Computed values

formula & case & functional & remark & ΔE_seg (reference: solute at its most stable site in bulk Ru, negative = favourable) [eV] \\
\hline
C_i at the asymmetric 22° GB (10 -9 -1 7)/(5 -11 6 7), hcp Ru & position 1 in the MLIP stability order of 101 sites (most stable = 1), coverage of 0.84 solute atoms per nm² & r²SCAN & not checked against measurements; the solute changed the boundary's structure; may depend on the cell's size & -1.84 \\